Calculations on a La–La defect pair (La(Zr)–La(Zr)) in zirconium(IV) silicate (I4_1/amd) (charge +2, spin 2, about C2 symmetry, nucleus: Zr with 8 O at 2.05 to 2.30 Å, 2.11 Å from the atom with the most spin, mean of 2 alike) with DFT-HSE06 (remark: the defect's images may have set the spin's place; the isotropic part is numerically unsure by about 3 MHz; the isotropic part lacks core polarization) yield a zirconium-91 principal hyperfine coupling (smallest in magnitude) of 3.16 MHz, a ⁹¹Zr hyperfine interaction tensor eigenvalue of second-largest magnitude of 3.36 MHz and a ⁹¹Zr principal hyperfine coupling constant of largest magnitude of 3.65 MHz.
Calculations on a Ti–vacancy defect pair (Ti(Zr)–V(O)) in monoclinic zirconium(IV) oxide (charge 0, spin 1, on the O site with 3 Zr at a mean 2.09 Å, about C1 symmetry, nucleus: Zr with 6 O at 2.03 to 2.26 Å, 3.39 Å from the atom with the most spin) with DFT-HSE06 (remark: hardly checked against measurements for such a metal; the isotropic part is numerically unsure by about 3 MHz; the isotropic part lacks core polarization) yield a zirconium-91 principal hyperfine coupling (smallest in magnitude) of -3.44 MHz, a ⁹¹Zr hyperfine interaction tensor eigenvalue of second-largest magnitude of -6.63 MHz and a ⁹¹Zr principal hyperfine coupling constant of largest magnitude of -19.7 MHz.